r²SCAN predicts that InPb (Pm-3m, no. 221) (remark: without LO-TO splitting) has a highest Γ-point phonon frequency of 70 cm^-1.

GGA-PBE gives AgCoCu (P3m1, no. 156) a net magnetization of 0.00 Bohr magnetons per atom.

rev-vdW-DF2 predicts that SbTe4 (P4/mcc, no. 124) (biaxial ε∥ = +2.4%, (001) plane) has a volume per atom of 34.4 Å3/atom.

r²SCAN predicts that N3Sc2Y (I4/mmm, no. 139) ((001)-plane biaxial strain: +2.4%, cell clamped out of plane) (remark: without LO-TO splitting) has a highest Γ-point phonon frequency of 595 cm^-1.

HSE06@PBE predicts that LaO8Si2Ta (I-4m2, no. 119) has a computed bandgap energy of 4.86 eV.

r²SCAN predicts that GeHfO7Y2 (Cm, no. 8) (at 5 GPa) (remark: doubtful) has an orientationally averaged effective hole mass (harmonic average) of 8.710 m₀.

optB86b-vdW gives CoCr2Tl (Fm-3m, no. 225) an enthalpy of formation of 0.75 eV per atom.

r²SCAN+rVV10 gives InGa3Al2As6 (P3m1) (+0.5% biaxial strain in the (11-20) plane) a conduction-band effective mass of 0.08 m₀.

GGA-PBE gives ordered CdS0.25Te0.75 (Pm, no. 6) a frequency of the lowest Γ-point optical mode (negative values denote imaginary frequencies) of -38.27 cm^-1.

GGA-PBEsol predicts that MoN2Nb (P-6, no. 174) (same cell size and shape as HfMoN2) has a ⟨dNN⟩ of 2.064 Å and a mean first-shell distance at the Nb site of 2.146 Å.

PET-OMat-S (machine-learned potential) gives LaZn (Pm-3m, no. 221) a bulk modulus of 44 GPa.

HSE06@PBE predicts that LiNaNb2O6 (R3, no. 146) ((11-20)-plane biaxial strain: +3%, cell clamped out of plane) has a computed bandgap energy of 5.92 eV.

GGA-PBE predicts that CaLuNa3Se4 (P-43m, no. 215) has an orientationally averaged effective hole mass (harmonic average) of 1.129 m₀.

GGA-PBEsol gives Al2Ge2KLa (Pmm2, no. 25) an enthalpy of formation of -0.35 eV per atom.

LDA gives CoFe2Ni (Pmmm, no. 47) (under uniaxial strain of +0.5% in the [010] direction) a D(E) averaged from about 0.2 eV below to about 0.2 eV above EF of 1.648 states/eV per atom, a Fermi-surface average of vF of 1.981 10⁵ m/s, a spin polarization ratio near the Fermi energy of 35.35 % and a largest single-site spin moment (m_max) of 1.711 μ_B.

PET-MAD-S 1.6 (machine-learned potential) predicts that WMoN2 (P3m1) has a volume per atom of 11.8 Å3/atom.